First-principles data

barium-doped HfO2 in the polar Pca2_1 phase, Ba on 3.12% of cation sites with compensating V_O on 1.56% of O sites, clamped to the polar phase's (001) plane at -3% biaxial strain, in its own lowest orientation, one quasi-random Hf31BaO63 cell by r2SCAN+rVV10 → effective coordination number of Ba 6.8, average bond distance of Ba to its bonded neighbors 2.589 Å, effective coordination number of Hf 6.6, average bond distance of Hf to its bonded neighbors 2.121 Å, effective coordination number of O 3.3, average bond distance of O to its bonded neighbors 2.120 Å
barium-doped ZrO2 in the polar Pca2_1 phase, Ba on 3.12% of cation sites with compensating V_O on 1.56% of O sites, clamped to the polar phase's (001) plane at -3% biaxial strain, in its own lowest orientation, one quasi-random Zr31BaO63 cell by r2SCAN+rVV10 → effective coordination number of Ba 6.9, average bond distance of Ba to its bonded neighbors 2.602 Å, effective coordination number of Zr 6.6, average bond distance of Zr to its bonded neighbors 2.136 Å, effective coordination number of O 3.3, average bond distance of O to its bonded neighbors 2.135 Å